When Cd3V2O8 (C2/m) is calculated with DFT (r2SCAN), the calculated band gap is 3.1 eV. When AuCuTl$_{2}$Te$_{2}$ (#31) is calculated with hybrid DFT (HSE06), the calculated band gap is 0.6 eV. When Li2CeAs2 (P-3m1) is calculated with hybrid DFT (HSE06), the calculated band gap is 1.2 eV. When Li$_{5}$Na$_{3}$F$_{8}$ (#22) is calculated with DFT (r2SCAN), the calculated band gap is 8.5 eV. When Ni2In-type SrF$_{2}$ is calculated with hybrid DFT (HSE06), the calculated band gap is 8.3 eV. We ran hybrid DFT (HSE06) on double perovskite TaAlCa$_{2}$O$_{6}$ and found that its calculated band gap is 5.9 eV. When ZrBaCsF$_{7}$ (#63) is calculated with DFT (r2SCAN), the calculated band gap is 6.8 eV. When AlRbH$_{2}$ (#63) is calculated with hybrid DFT (HSE06), the calculated band gap is 1.6 eV. We ran hybrid DFT (HSE06) on AcOCl (#129) and found that its calculated band gap is 5.8 eV. When NbBO4 (I41/amd) is calculated with an optimally tuned hybrid with spin-orbit coupling, the calculated band gap is 4.7 eV. When orthorhombic RbDy2CuSe4 (No. 63) is calculated with hybrid DFT (HSE06) (remark: 4f levels left out), the calculated band gap is 1.7 eV. We ran DD-RSH-CAM with spin-orbit coupling on As$_{2}$P$_{2}$Te (#19) and found that its calculated band gap is 1.6 eV.